DFT results

Q: What does r2SCAN+U give for Cu₄VO₄ (#50)?
A: The magnetic moment per atom is 0.00 μB per atom.

Task: estimate the r2SCAN+U result for brannerite (UTi₂O₆) (remark: the magnetic order is undecided).
Answer: magnetic moment per atom 0.22 μB per atom